LDA+U, by the generalised Bloch theorem predicts that Cu₅Sc₂AlF₂₄ in P2/m, #10 has a gain of a spin spiral over the lowest collinear order, by the generalised Bloch theorem of 2.2 meV per magnetic atom and a period of the spin spiral, by the generalised Bloch theorem of 26 Å.